Calculated properties

amorphous InGaZnO4 of low density (4.75 g/cm³), O atom (bonded to 2 Ga and 1 Zn; 2.94 Å from the defect) at an O vacancy holding two H (charge 0; as two H on metals; the missing O was bonded to 1 In, 1 Ga and 1 Zn; nearest metals Ga at 2.0 Å, Zn at 2.2 Å, In at 2.2 Å, Ga at 3.0 Å and Zn at 3.7 Å) | r²SCAN (remark: not checked against measurements; a learned potential made the glass; with the core hole its sign may differ) | initial-state contribution to the O 1s binding energy shift from the average over O atoms in the defect-free film: 0.19 eV | initial-state contribution to the O 1s binding energy shift, referenced to the same atom with no defect present: -0.05 eV
a-In–Ga–Zn–O with cation ratio In:Ga:Zn = 1:1:2, O atom (bonded to 3 In and 1 Zn; 2.73 Å from the defect) at an O vacancy holding one H (charge -1; as H on metal; the missing O was bonded to 3 In and 1 Zn; nearest metals Zn at 1.9 Å, In at 2.2 Å, In at 2.6 Å, In at 3.1 Å and Zn at 3.7 Å) | r²SCAN (remark: not checked against measurements; a learned potential made the glass; metals trap two of the electrons, and in HSE06 such forms are almost never as stable as charge +1; includes a lasting rearrangement of the glass; without the cell's charged background, about 0.2 eV higher per unit of positive charge; with the core hole its sign may differ) | initial-state contribution to the O 1s binding energy shift from the average over O atoms in the defect-free film: 0.01 eV | initial-state contribution to the O 1s binding energy shift, referenced to the same atom with no defect present: 0.21 eV
amorphous Ga-Zn-O with Ga:Zn = 5:1, O atom (bonded to 2 Ga and 1 Zn; 3.86 Å from the defect) at interstitial H (charge +1; as a hydroxyl; nearest metals Ga at 2.4 Å, Ga at 2.6 Å, Ga at 2.6 Å, Ga at 2.8 Å and Ga at 3.4 Å) | r²SCAN (remark: not checked against measurements; a learned potential made the glass; includes a lasting rearrangement of the glass; without the cell's charged background, about 0.2 eV higher per unit of positive charge; with the core hole its sign may differ) | initial-state contribution to the O 1s binding energy shift from the average over O atoms in the defect-free film: -0.73 eV | initial-state contribution to the O 1s binding energy shift, referenced to the same atom with no defect present: 0.17 eV